{"formula": "monoclinic WMgO4", "xc": "HSE06+D3", "highest phonon at Γ with LO-TO splitting [cm⁻¹]": 959}
{"formula": "TaKO3", "sg": "Pm-3m", "xc": "PBE+D3", "highest phonon at Γ with LO-TO splitting [cm⁻¹]": 782}
{"formula": "9R-RuBaO3", "xc": "PBE+D3", "remark": "the same as without the splitting, since it is a metal in PBE+D3", "highest phonon at Γ with LO-TO splitting [cm⁻¹]": 632}
{"formula": "Si", "xc": "vdW-DF3-opt2", "remark": "the same as without the splitting, since it has no polar mode", "highest phonon at Γ with LO-TO splitting [cm⁻¹]": 507, "experiment": "zone-centre LO phonon 520 cm⁻¹ (single crystal, wafer substrate, Raman)"}
{"formula": "Ti3GeC2 MAX phase", "xc": "PBE+D3", "remark": "the same as without the splitting, since it is a metal in PBE+D3", "highest phonon at Γ with LO-TO splitting [cm⁻¹]": 683}
{"formula": "C", "sg": "Fd-3m", "xc": "r²SCAN0", "highest phonon at Γ with LO-TO splitting [cm⁻¹]": 1390, "experiment": "zone-centre LO phonon 1331 cm⁻¹ (diamond, Raman)"}
{"formula": "FePS3", "sg": "C2/m", "xc": "AM05", "remark": "it relaxed far from the starting structure; the same as without the splitting, since it is a metal in AM05", "highest phonon at Γ with LO-TO splitting [cm⁻¹]": 559}
{"formula": "Li3NiCoMnO6", "sg": "C2", "xc": "RPBE", "highest phonon at Γ with LO-TO splitting [cm⁻¹]": 600}
{"formula": "V2Ba3O8", "sg": "R-3m", "xc": "GGA-PBE", "highest phonon at Γ with LO-TO splitting [cm⁻¹]": 902}
{"formula": "monoclinic VLaO4", "xc": "PBE+D3", "highest phonon at Γ with LO-TO splitting [cm⁻¹]": 917}
{"formula": "EuPd2Si2", "sg": "I4/mmm", "xc": "r²SCANh", "remark": "the same as without the splitting, since it is a metal in r²SCANh", "highest phonon at Γ with LO-TO splitting [cm⁻¹]": 360}
{"formula": "alpha-W2LuKO8", "xc": "r²SCAN0", "highest phonon at Γ with LO-TO splitting [cm⁻¹]": 989}